compound & space group & case & functional & remark & result \\
\hline
clean (100) surface of MgO & - & O atom (bonded to C, and to Mg of the surface; one of 2 alike) of intact adsorbed CO2, surface coverage 0.71 nm⁻² & PBEsol ΔSCF on r2SCAN+rVV10 geometries & - & O 1s XPS binding energy referred to the vacuum level of the surface before adsorption and calibrated to a single measured peak 536.17 eV; ΔE_B(O 1s) relative to the substrate line 2.13 eV \\
ordered Sc₀.₁₂₅Al₀.₈₇₅N & Cm & Ru_Sc, atomically ordered alloy & DD-RSH-CAM & less sure for a partly filled d or f shell & (3+/2+) triple donor level above the valence band 0.69 eV; (3+/2+) triple donor level below the conduction band 5.32 eV; (2+/+) double donor level above the valence band 1.49 eV; (2+/+) double donor level below the conduction band 4.52 eV; (+/0) donor level above the valence band 3.50 eV; (+/0) donor level below the conduction band 2.51 eV \\
an NbOI2-type monolayer of NbOBr2 & - & uniform polarization reversal at fixed lattice, at the transition state & r2SCAN+rVV10 & not checked against measurements & min. Nb-O bond length (Nb CN 6) 1.83 Å; d_max(Nb–O) for 6-coordinated Nb 2.04 Å; min. Nb-Br bond length (Nb CN 6) 2.58 Å; d_max(Nb–Br) for 6-coordinated Nb 2.68 Å \\
amorphous HfOF₂ model & - & ligand transfer F* + AlCl(CH3)2 → CH3* + AlFCl(CH3), which hands CH3 to a top Hf atom (originally bonded to 6 F), A = 1.39 nm² per surface cell & transition-state theory on RPBE//r2SCAN+rVV10 & r2SCAN+rVV10 missed its lab check on barriers; a higher saddle may lie on the way; a lower path may exist; one site of one small amorphous model; the barrier may be largely the molecule's release from another site; the products lie above the transition state & log10 of the gas-surface reaction rate per open site in s⁻¹ at 1 Torr and 350 °C, gas phase as the initial state -7.8; log10 of the first-order rate constant in s⁻¹ for reaction of the adsorbed reactant at 150 °C -2.2; log10 of the first-order rate constant in s⁻¹ for reaction of the adsorbed reactant at 250 °C 0.5; log10 of the first-order rate constant in s⁻¹ for reaction of the adsorbed reactant at 350 °C 2.3 \\
bare amorphous InGaZnO4 & - & C atom (bonded to 3 H and Al; one of 2 alike) of intact adsorbed AlMe2(OiPr), coverage 0.86 per nm² & HSE06 ΔSCF on r2SCAN+rVV10 geometries & not checked against measurements; one small patch, and a learned potential made the glass & ΔE_B(C 1s) relative to gaseous Me2AlOiPr (reference C bound to 3 H and Al) -0.81 eV \\
the reactant complex of the gas-phase oxygen transfer Ir(EtCp) + N2O → IrO(EtCp) + N2 & - & triplet & ωB97M-V//ωB97X-D3(BJ) & not checked against measurements; strong spin-orbit coupling is left out & 298 K enthalpy referenced to the isolated reactants -108.2 kJ/mol \\
gaseous GaMe(SMe)⁺ & - & singlet, cation of: (methanethiolato)(methyl)gallium & ωB97X-D3(BJ) & - & net atomic charge of gallium in the Hirshfeld scheme 0.77 e; total Hirshfeld charge of the methyl group 0.08 e; Hirshfeld charge on the methanethiolato ligand 0.15 e \\
wurtzite GaN with Gd on 33.3% of the cation sites & - & stress-free, one quasi-random Ga32Gd16N48 cell & r2SCAN meta-GGA & the same calculation in r2SCAN+rVV10 missed its lab check & high-frequency dielectric constant perpendicular to the c axis 6.23; ε∞ (E ∥ c) 6.26 \\
ordered In₀.₇₅Al₀.₂₅As & P-43m & P_Al, atomically ordered alloy, each species in equilibrium with its pure elemental phase & HSE06 hybrid DFT & not checked against measurements & formation energy with the Fermi level at midgap 2.63 eV; equilibrium charge state for a mid-gap Fermi level 2 e; formation energy at the VBM for charge state +2 1.59 eV; formation energy at the VBM for charge state +1 2.30 eV; formation energy at the VBM for charge state 0 3.23 eV \\
gas-phase dissociative ionization e⁻ + Ir(acac)(CO)2 → Ir(acac)(CO)⁺ + CO + 2 e⁻ & - & acac: acetylacetonato & ωB97M-V//ωB97X-D3(BJ) & not checked against measurements; far from the other functionals & 0 K thermochemical threshold energy 10.15 eV \\
amorphous Al₂O₃ surface bearing 7.2 OH groups per nm² & - & reaction O-H* + MoF6 → O-MoF5* + HF at a full inhibitor layer of bis(dimethylamino)dimethylsilane (bound by SiMe2(NMe2)2 + H* → SiC4H12N* + C2H7N; 1.8 per nm²), lateral cell area 1.11 nm², under 10 Pa of gas & transition-state theory on rev-vdW-DF2//r2SCAN+rVV10 & not checked against measurements; from a constrained structure, not a true saddle; one patch of a glass that a learned potential made; the slab has a lower form; the top may be a constrained point on the way into the layer; with estimated vibrations & base-10 logarithm of the per-site net rate in s⁻¹ at 250 °C, assuming no competing reactions -2.9; base-10 logarithm of the per-site net rate in s⁻¹ at 400 °C, assuming no competing reactions -2.4; base-10 logarithm of the per-site net rate in s⁻¹ at 550 °C, assuming no competing reactions -2.0 \\
the reaction Rh(acac)(cod)* → Rh(cyclo[CH2CH2CHCHCH2CHCHCH])(acac)* + H* on Rh(111) precovered with 10.2 Si per nm² & - & 1.57 nm² cell, acac: acetylacetonate, cod: 1,5-cyclooctadiene & rev-vdW-DF2 & this method missed its lab check on clean surfaces' barriers; the barrier may be far too high, as the path may not begin at the reactant's lowest pose; the surface itself rearranges; only an estimate, as no saddle converged & transition-state energy referenced to the vapor-phase reactant -2.35 eV \\